compound	space group	method	result
Ti2SiAs3	P-4m2	DFT (r2SCAN)	maximum ρλ over the transport axes 80.1 ×10⁻¹⁶ Ω m²
Cr2TiS4	C2/m	DFT (r2SCAN)	density of electronic states at εF 0.17 per eV per atom
monoclinic CaP2	P2_1/c	DFT (r2SCAN)	E_form -0.91 eV per atom
Mo5Rh6Pd	Immm	DFT (r2SCAN)	Mo–Rh nearest-neighbor distance 2.68 angstrom; Rh–Pd nearest-neighbor distance 2.75 angstrom
tetragonal O3RaZn2	I4/mmm	r²SCAN shifted to the HSE06 gap	photon energy at which the direct absorption coefficient reaches 1 μm⁻¹ 3.47 eV; computed blueshift of the absorption onset from the bandgap 0.84 eV; photon energy at which the direct absorption coefficient reaches 10 μm⁻¹ 4.63 eV; α_direct at λ = 589 nm 0.00 per μm; ideal solar cell efficiency η (thickness L = 0.5 μm, direct absorption) 1.1 %
monoclinic K2Li2O4Zr	C2/m	DFT (r2SCAN)	hull distance 1 meV atom⁻¹; cohesive energy Ec 4.89 eV per atom; theoretical density 3.53 g cm⁻³
monoclinic Cl3GaRb	P2_1/c	r²SCAN+rVV10	Ga–Cl nearest-neighbor distance 2.22 angstrom; Rb–Cl nearest-neighbor distance 3.27 angstrom
CaCu4Ag8	I4/mmm	DFT (r2SCAN)	elastic tensor component C11 163 GPa; elastic tensor component C12 65.6 GPa; elastic tensor component C13 75.7 GPa; elastic tensor component C33 151 GPa; elastic tensor component C44 24.3 GPa; elastic tensor component C66 26.5 GPa
hexagonal B4YZr	P6/mmm	DFT (r2SCAN)	shear elastic modulus 201 GPa; Young modulus 453 GPa; Poisson ratio (ν) 0.13; theoretical density 5.55 g cm⁻³; bulk modulus of elasticity 202 GPa; universal anisotropy index (5G_V/GR + KV/KR − 6) 0.07
rhombohedral Cl6Cu2MnPb	R-3	r²SCAN+U	volume 24.3 Å³ per atom
orthorhombic Al2Ba2Ge2Sr	Immm	DFT (r2SCAN)	zz component of the Ba electric-field-gradient tensor in its principal axis system -1.89 ×10²¹ V/m²; (Vxx − Vyy)/Vzz at the Ba site 0.02; unsigned quadrupole coupling constant (QCC) of Ba 10.8 MHz; highest Ba NQR frequency 5.38 MHz; zz component of the Sr electric-field-gradient tensor in its principal axis system -2.75 ×10²¹ V/m²; (Vxx − Vyy)/Vzz at the Sr site 0.93
Hf8In2C3N3	P-3m1	DFT (r2SCAN)	reflectance at a wavelength of 450 nm 49 %; reflectance at a wavelength of 550 nm 55 %; reflectance at a wavelength of 633 nm 56 %; reflectance at a wavelength of 650 nm 56 %
monoclinic F8La2Sr	Cm	DFT (r2SCAN)	pressure coefficient of the band gap dE_g/dP 25.8 meV/GPa; computed band gap volume deformation potential -1.54 eV; computed dE_g^dir/d ln V -1.39 eV; bulk modulus of elasticity 59.6 GPa
Cs2InBr5	I4mm	hybrid DFT (HSE06)	computed minimum direct band gap 3.70 eV; computed Eg^SOC 3.56 eV
Ta6Mo2Rh	C2/m	DFT (r2SCAN)	average interband dielectric loss factor ε″ over the 800–2500 nm band 42
monoclinic FeC2O4·2H2O	C2/c	r²SCAN+U+rVV10	density of states effective mass for electrons 3.5 mₑ; effective conduction band density of states (300 K) 1.6e+20 cm⁻³; energy separation to the next conduction band of the same spin 0.06 eV; mh* (DOS) 26 mₑ; Nv at 300 K 3.3e+21 cm⁻³; E(VB) − E(VB−1) in the spin channel of the valence-band maximum 0.00 eV
monoclinic CoS5U2	C2/c	DFT (r2SCAN)	E_form -1.47 eV per atom
tetragonal Ni3Sc4Zn	P4/mmm	DFT (r2SCAN)	wavelength at the reflectance minimum 600 nm; reflectance at the dip minimum 33 %
Sr2AgZn3	Fmmm	DFT (r2SCAN)	minimum Zn–Zn interatomic distance 2.56 angstrom; Ag–Zn nearest-neighbor distance 2.65 angstrom; Sr–Ag nearest-neighbor distance 3.36 angstrom
K3Ce2ZrSe6	C2/m	r²SCAN+rVV10	electron effective mass at 17° from [10−1] 0.65 mₑ; electron mass parallel to the b-axis 1.0 mₑ; electron effective mass at 12° from [101] 1.1 mₑ
SrMg30CoO32	P4/mmm	r²SCAN+U	volume 9.6 Å³ per atom
monoclinic Cr2SiTe6Tl2	C2/m	r²SCAN+rVV10	volume 29.6 Å³ per atom
La2TaO4Cl3	Pmmn	DFT (r2SCAN)	mean Bader basin volume V_Bader of La 19.3 Å^3; mean Bader basin volume V_Bader of Ta 10.2 Å^3; mean Bader basin volume V_Bader of O 13.9 Å^3; mean Bader basin volume V_Bader of Cl 27.4 Å^3
C8H18Cd2Cl4N2O6	P21/c	r²SCAN+rVV10	elastic tensor component C46 3.8 GPa
Eu2SiO4	P21/c	DFT (r2SCAN)	E(VB) − E(VB−1) in the spin channel of the valence-band maximum 0.00 eV
triclinic Ir3La8Pt2	P-1	DFT (r2SCAN)	platinum 5d occupation number per atom 8.9; centroid of the occupied Pt 5d PDOS (EF = 0) -3.63 eV
tetragonal IrSc4Zn3	P4/mmm	DFT (r2SCAN)	imaginary part of the dielectric constant due to interband transitions at 3 eV 10; imaginary part of the dielectric constant due to interband transitions at 5 eV 11
tetragonal BIrRu2Zr	P4/mmm	DFT (r2SCAN)	real part of the dielectric constant at a wavelength of 633 nm 18; ε2 at 633 nm 15
rhombohedral CuGa2Y	R-3m	DFT (r2SCAN)	yttrium 4d occupation number per atom 2.0; centroid of the occupied Y 4d PDOS (EF = 0) -2.06 eV; copper 3d occupation number per atom 9.7; centroid of the occupied Cu 3d PDOS (EF = 0) -3.50 eV; gallium 4s occupation number per atom 1.1; centroid of the occupied Ga 4s PDOS (EF = 0) -6.53 eV
monoclinic CuLa4Ru	C2/c	DFT (r2SCAN)	lanthanum 5d occupation number per atom 2.2; centroid of the occupied La 5d PDOS (EF = 0) -1.58 eV; lanthanum 4f occupation number per atom 0.2; centroid of the occupied La 4f PDOS (EF = 0) -1.70 eV; ruthenium 4d occupation number per atom 7.3; centroid of the occupied Ru 4d PDOS (EF = 0) -2.34 eV
Sm2UN4	Pbam	DFT (r2SCAN)	density of states effective mass for electrons 5.4 mₑ; effective conduction band density of states (300 K) 3.1e+20 cm⁻³; energy offset of the second conduction band from the first 0.00 eV; effective mass of holes 1.4 mₑ; mh* (DOS) 1.4 mₑ; Nv at 300 K 4e+19 cm⁻³
triclinic GePuRbSe4	P-1	r²SCAN+rVV10	average Rb Bader charge 0.83 e; average Pu Bader charge 1.77 e; average Ge Bader charge 1.01 e; average Se Bader charge -0.90 e